Calculated properties

WC run on LiNaK4B2P4 [Cm] finished: ΔHf = -0.4 eV per atom
rVV10 run on Ga2Se2Te [R3m] finished: ΔHf = -0.3 eV per atom
r2SCAN+D3(BJ)+SOC run on ScSiS3 [P-31m] finished: ΔHf = -1.5 eV per atom
r2SCAN run on NiPt2La3Mg3 [P-62m] finished: ΔHf = -0.7 eV per atom